r2SCAN+rVV10 gives a parallel bilayer of HfS2 with its upper layer shifted 5/6 of the cell's long diagonal from AbC CaB stacking (sites lettered from the bottom, anions in capitals, AbC AbC is at 1/3) (remark: not checked against measurements) a relative energy with respect to AbC AbC stacking of 49.58 meV per unit cell and a distance from the top atomic plane of the lower layer to the bottom atomic plane of the upper layer of 3.381 angstrom.

optB86b-vdW gives a parallel bilayer of SnSe2 on ZrSe2 in AbC CaB stacking (site order bottom to top, uppercase = anion, coherently strained layers) (remark: not checked against measurements; sensitive to the choice of valence shells) a relative energy with respect to AbC AbC stacking of 90.40 meV per unit cell and a distance from the top atomic plane of the lower layer to the bottom atomic plane of the upper layer of 3.632 angstrom.

optB86b-vdW gives a parallel bilayer of SnS2 on ZrS2 in AbC CaB stacking (site order bottom to top, uppercase = anion, coherently strained layers) (remark: not checked against measurements; sensitive to the choice of valence shells) a relative energy with respect to AbC AbC stacking of 79.22 meV per unit cell and a distance from the top atomic plane of the lower layer to the bottom atomic plane of the upper layer of 3.544 angstrom.

DFT (LDA) predicts that a parallel bilayer of PtSe2 midway between AbC AbC and AbC BcA stacking (anion positions in capital letters, lowest atomic plane first) (remark: not checked against measurements; rough, as the gap is nearly or fully closed) has a relative energy with respect to AbC AbC stacking of 99.51 meV per unit cell and a distance from the top atomic plane of the lower layer to the bottom atomic plane of the upper layer of 2.883 angstrom.

rev-vdW-DF2 gives a parallel bilayer of PtSe2 on ZrS2 midway between AbC AbC and AbC BcA stacking (sites lettered from the bottom, anions in capitals, strained to a common lattice) (remark: not checked against measurements; sensitive to the choice of valence shells) a relative energy with respect to AbC AbC stacking of 30.26 meV per unit cell and a distance from the top atomic plane of the lower layer to the bottom atomic plane of the upper layer of 3.075 angstrom.

DFT (LDA) gives an AbC BcA-stacked parallel PtSe$_2$-on-HfSe$_2$ heterobilayer (site order bottom to top, uppercase = anion, coherently strained layers) (remark: not checked against measurements) a relative energy with respect to AbC AbC stacking of 45.78 meV per unit cell, a distance from the top atomic plane of the lower layer to the bottom atomic plane of the upper layer of 2.992 angstrom, a potential step (top vacuum minus bottom vacuum) of -12.4 mV, a wavenumber of the rigid-layer shear mode of 10.4 cm⁻¹ and a LB mode frequency (rigid-layer approximation) of 27.5 cm⁻¹.

HSE06-D3(BJ) on r2SCAN+rVV10 geometries predicts that a parallel bilayer of HfSe2 on ZrSe2 midway between AbC AbC and AbC BcA stacking (site order bottom to top, uppercase = anion, coherently strained layers) (remark: not checked against measurements; sensitive to the layer spacing, which this method didn't relax) has a relative energy with respect to AbC AbC stacking of 45.43 meV per unit cell.

r2SCAN+rVV10 gives a parallel bilayer of HfSe2 with its upper layer shifted 7/12 of the cell's long diagonal from AbC CaB stacking (sites lettered from the bottom, anions in capitals, AbC AbC is at 1/3) (remark: not checked against measurements) a relative energy with respect to AbC AbC stacking of 27.46 meV per unit cell and a distance from the top atomic plane of the lower layer to the bottom atomic plane of the upper layer of 3.295 angstrom.

optB86b-vdW predicts that a parallel bilayer of SnSe2 on HfSe2 in AbC BcA stacking (sites lettered from the bottom, anions in capitals, strained to a common lattice) (remark: not checked against measurements; sensitive to the choice of valence shells) has a relative energy with respect to AbC AbC stacking of 19.57 meV per unit cell and a distance from the top atomic plane of the lower layer to the bottom atomic plane of the upper layer of 3.132 angstrom.

r2SCAN+rVV10 predicts that a parallel bilayer of PtSe2 on SnS2 with its upper layer shifted 1/6 of the cell's long diagonal from AbC CaB stacking (sites lettered from the bottom, anions in capitals, strained to a common lattice, AbC AbC is at 1/3) (remark: not checked against measurements) has a relative energy with respect to AbC AbC stacking of 52.42 meV per unit cell, a distance from the top atomic plane of the lower layer to the bottom atomic plane of the upper layer of 3.509 angstrom and a potential step (top vacuum minus bottom vacuum) of -50.8 mV.

r2SCAN+rVV10 gives a parallel bilayer of HfS2 on ZrS2 with its upper layer shifted 7/12 of the cell's long diagonal from AbC CaB stacking (sites lettered from the bottom, anions in capitals, strained to a common lattice, AbC AbC is at 1/3) (remark: not checked against measurements) a relative energy with respect to AbC AbC stacking of 24.32 meV per unit cell, a distance from the top atomic plane of the lower layer to the bottom atomic plane of the upper layer of 3.169 angstrom and a potential step (top vacuum minus bottom vacuum) of 14.7 mV.